- the gas-phase dissociative electron attachment e⁻ + ZnMe2(NH3) → ZnMe(NH3) + CH3⁻: B2GP-PLYP-D3(BJ)//ωB97X-D3(BJ) (remark: not checked against measurements) thermochemical threshold E_th(0 K) 3.16 eV
- gas-phase reaction e + In(SH)3 → SH⁺ + In(SH)2 + 2e: B2GP-PLYP-D3(BJ)//ωB97X-D3(BJ) (remark: not checked against measurements) thermochemical threshold E_th(0 K) 13.30 eV
- the gas-phase dissociative electron attachment e⁻ + Se(SiH3)Cl → Se(SiH3) + Cl⁻: r2SCAN-D4//ωB97X-D3(BJ) (remark: not checked against measurements) thermochemical threshold E_th(0 K) -1.03 eV
- dissociative electron capture by WO yielding W⁻ + O in the gas phase: ωB97M-V//ωB97X-D3(BJ) (remark: not checked against measurements; includes a large, rough spin-orbit shift; a ground state's spin is unsure) thermochemical threshold E_th(0 K) 6.25 eV
- OsOF3⁻ formation by electron attachment to gas-phase OsOF4 with loss of a neutral fluorine atom: B2GP-PLYP-D3(BJ)//ωB97X-D3(BJ) (remark: not checked against measurements) thermochemical threshold E_th(0 K) 0.26 eV
- gas-phase ion-pair dissociation e⁻ + HNiPr2 → NiPr2⁺ (rearranged) + H⁻ + e⁻, parent molecule: diisopropylamine: B2GP-PLYP-D3(BJ)//ωB97X-D3(BJ) (remark: not checked against measurements) thermochemical threshold E_th(0 K) 8.44 eV
- the gas-phase dissociative electron attachment e⁻ + HfCl3(O2CH) → HfCl3⁻ + O2CH: r2SCAN-D4//ωB97X-D3(BJ) (remark: not checked against measurements) thermochemical threshold E_th(0 K) 4.22 eV
- dissociative attachment process e + SiHF2I → F⁻ + SiHFI in the gas phase: r2SCAN-D4//ωB97X-D3(BJ) (remark: not checked against measurements) thermochemical threshold E_th(0 K) 3.21 eV
- dissociative electron ionisation of isolated Ru(NH2) (products: Ru, NH2⁺, 2 e⁻): PBE0-D3(BJ)//ωB97X-D3(BJ) (remark: not checked against measurements; an atom's spin-orbit lowering may be too small) thermochemical threshold E_th(0 K) 13.72 eV
- the gas-phase dissociative electron attachment e⁻ + Si(nPr)Cl3 → Si(nPr)Cl2 + Cl⁻: r2SCAN-D4//ωB97X-D3(BJ) (remark: not checked against measurements) thermochemical threshold E_th(0 K) 1.11 eV
- TiH2⁻ formation by electron attachment to gas-phase Ti(O)H2 with loss of a neutral oxygen atom: B2GP-PLYP-D3(BJ)//ωB97X-D3(BJ) (remark: not checked against measurements; a ground state's spin is unsure) thermochemical threshold E_th(0 K) 6.71 eV
- gas-phase dissociative ionization e⁻ + Si(OMe)3(OCH2CF3) → Si(OMe)3 + OCH2CF3⁺ (rearranged) + 2 e⁻: r2SCAN-D4//ωB97X-D3(BJ) (remark: not checked against measurements) thermochemical threshold E_th(0 K) 13.02 eV